Computed values

ScTa2Al4 [I4/mmm]
functional: HSE06
theoretical E_g: 0.00 eV

LiS8 [P-1, No. 2], at a pressure of 4.5 GPa
functional: SCAN+rVV10
mean atomic volume: 18.3 Å³ per atom

ordered Ga0.75Al0.25N [Pmm2, No. 25]
functional: r2SCAN
heat of formation: -0.89 eV per atom

Pb3MgPtTe5 [R3m, No. 160]
functional: r2SCAN
density of electronic states g(E) within roughly 0.2 eV on either side of the Fermi level: 0.403 states/eV per atom

Nb5VN3 [Cm, No. 8]
functional: r²SCAN+rVV10
remark: doubtful: it includes the strain energy of another functional's geometry
enthalpy of mixing ΔH_mix from the P-31m end members Nb2N and V2N: 34.39 meV/atom

Ba3Ti2S6 [I4/mmm], +1% biaxial strain in the (001) plane
functional: MACE-MPA-0 (machine-learned potential)
mean atomic volume: 26.4 Å³ per atom

Zr3S3SeTe2 [Cm, No. 8]
functional: HSE06+D3(BJ)
theoretical lowest direct band-gap energy E_dir: 0.988 eV

stannite Ag2ZnSiSe4 [I-42m, No. 121]
functional: PBEsol
mean atomic volume: 23.5 Å³ per atom

Ge3S4Te2 [P3m1, No. 156], using the Sn3S4Te2 cell parameters
functional: r²SCAN+rVV10
density of electronic states g(E) within roughly 0.2 eV on either side of the Fermi level: 0.356 states/eV per atom

CsGaGeSeS3 [P1]
functional: r2SCAN
remark: doubtful
direction-averaged hole mass m_h (harmonic mean): 1.369 m0

Ga2AlN2P [Imm2, No. 44]
functional: HSE06
theoretical E_g: 1.08 eV

SrMg3SnN4 [Cm], +2.25% biaxial strain in the (001) plane
functional: HSE06
remark: without LO-TO splitting
ω_max(Γ): 728 cm^-1